## C10H6F3N (P212121)
r2SCAN+rVV10 results
convex hull distance ΔE_hull: 304 meV/atom
cohesive energy: 5.27 eV per atom
D_calc: 1.64 g/cm^3